tetragonal ClHTl2 [P4/mbm, #127] by HSE06@PBE -> calculated band gap 1.39 eV
monoclinic F5OPb2 [C2/m, #12] by hybrid DFT (HSE06) -> calculated band gap 1.83 eV
cubic calcium chloride [Fm-3m, #225] by GW (G₀W₀@PBE) -> calculated band gap 7.57 eV; vs lab value: CaCl2 (Pnnm): band gap = 10.5 eV (single crystal, XPS and quantum yield)
trigonal As2O6Pb [P-31m, #162] by RPBE -> calculated band gap 1.89 eV